DFT results

According to r2SCAN meta-GGA, Cu5 F2 Li1 Na4 O6 [P21/m, monoclinic] has a highest vibration at Γ, without the longitudinal shift of 614 cm⁻¹. According to r2SCAN meta-GGA, PtGe2 [Pnnm] has a highest vibration at Γ, without the longitudinal shift of 251 cm⁻¹.